Calculated properties

Formula, Space group, Case, Theory, Remark, Result
InGa₃P₂Sb₂, "Cmm2, No. 35", on the lattice of InAl3P2Sb2, GGA-PBEsol, -, VRH shear modulus G 33.14 GPa; Hill Young's modulus E_H 83.41 GPa; isotropic Poisson ratio (VRH) 0.259; longitudinal acoustic velocity (polycrystalline average) 4.476 km s⁻¹; v_t (polycrystal) 2.554 km s⁻¹; θ_D from elastic constants 286.3 K
W2CoNiAl4, P4/mmm, -, HSE06 hybrid DFT, doubtful: it includes the strain energy of another functional's geometry, ΔH_f -0.23 eV per atom
Ga₂TeS, "P3̄m1, No. 164", -1.6% uniaxial strain along [1-100], r2SCAN+D3(BJ), -, volume 25.6 Å^3/atom
GeSc₄Se₇, "P3̄m1, No. 164", +2.25% uniaxial strain along [11-20], r2SCAN+rVV10, -, "elastic strain energy 3.301 meV per atom; uniaxial stress (+ tensile, − compressive) 1.989 GPa"